First-principles data

DFT-r2SCAN run on amorphous Si0.7In0.3O1.85 on 4H-SiC (remark: a learned potential made the glass) finished: dielectric film density = 3.319 g/cc, optical permittivity of the dielectric = 2.547
r²SCAN+rVV10 with HSE06 band edges run on cubic CdS(110)/half-Heusler YPtSb(110) heterojunction finished: valence-band offset (CdS minus YPtSb) = -2.13 eV, conduction-band offset (CdS minus YPtSb) = -0.66 eV
DFT-r2SCAN run on Zn3Sn gate electrode on a-Al2O3 (remark: a learned potential made the glass; this method failed a lab check: effective work function on HfO₂) finished: Φ_m,eff = 4.073 eV
r²SCAN+rVV10 with HSE06 band edges run on cubic CdS(100)/tetragonal BaO2(001) heterojunction finished: valence-band offset (CdS minus BaO2) = 0.10 eV, conduction-band offset (CdS minus BaO2) = -1.65 eV